Cl substituting for Se (site 3 of 5) in Nb2W2S3Se5 in P3m1 (6.67% Cl) was studied in GFN1-xTB (tight binding), where its average DOS within approximately ±0.4 eV of the Fermi level equals 0.492 states/eV per atom.